Calculated properties

Calculations on the Fe(Al) defect in Al₂SbAs (P4̄m2, #115) (alloy with an ordered atomic arrangement) with DD-RSH-CAM (remark: this charge state isn't settled) yield a distance between Fe and its nearest neighbor As in the +1 charge state of 2.51 Å, an off-centre displacement of the Fe atom at charge +1 of 0.17 Å, a distance between Fe and its nearest neighbor As in the 0 charge state of 2.52 Å, an off-centre displacement of the Fe atom at charge 0 of 0.10 Å, a distance between Fe and its nearest neighbor As in the -1 charge state of 2.54 Å and an off-centre displacement of the Fe atom at charge -1 of 0.12 Å.